First-principles data

formula & space group & case & functional & result \\
\hline
Ge5STe4 & Cm & (010) surface, 4.1 Å film & PBEsol & surface energy 0.3 J/m2 \\
SnGeCSi$_2$ & Cm, monoclinic & - & MACE-MPA-0 (machine-learned potential) & shear modulus (Hill average) 28.38 GPa; Young's modulus (Hill average) 75.23 GPa; highest zone-centre vibration of the computed cell 623.6 cm⁻¹; Poisson's ratio (Hill average) 0.325; longitudinal speed of sound in a polycrystal 4.842 km/s; transverse speed of sound in a polycrystal 2.464 km/s \\
Fe2P-type BaCl$_2$ (10$\bar{1}$0) & - & 13.8 Å film & PBE0@PBE & calculated band gap 6.8 eV \\
6H-ZnS (10$\bar{1}$0) & - & 4.4 Å film & CHGNet 0.3.0 (machine-learned potential) & surface energy 0.6 J/m2 \\
CoCu3 & R-3m & (11-20) surface, 7.5 Å film & PBEsol & work function 4.5 eV \\
TlAgSe$_2$ & R3m, rhombohedral & - & PBEsol & formation energy -0.1 eV/atom \\
rock-salt LiCl & Fm-3m & (001) surface, 15.4 Å film & PBE & surface energy 0.1 J/m2 \\
rock-salt ScBi & Fm-3m & (001) surface, 14.9 Å film & PBEsol & calculated band gap 0.0 eV \\